When the polar Pca2₁ phase of HfO₂ with 6.25 cat.% Ti (lattice-matched to the polar phase's (001) plane under 0% biaxial strain, own minimum-energy orientation, cation disorder from a single Hf₃₀Ti₂O₆₄ SQS) is calculated with LDA (remark: not checked against measurements), the min(apc, bpc, cpc) is 4.958 Å, the intermediate axis length of the pseudocubic unit cell is 4.982 Å and the longest cell edge in the pseudocubic setting is 5.170 Å.